Computed values

Crystal & Method & Remark & Enthalpy of activation at 298 K (singlet pathway, from separated reactants) [kJ mol⁻¹] \\
\hline
gas-phase oxidative addition of Cl₂ to RhCl₃ to form RhCl₅ & PBE0-D3(BJ)//ωB97X-D3(BJ) & the same calculation in ωB97M-V missed its lab check on activation energies; a ground state's spin is unsure; spin-contaminated & 25.8 \\